When ScAsTe (P4/nmm) is calculated with r²SCAN, the atomic volume is 22.4 Å³ per atom.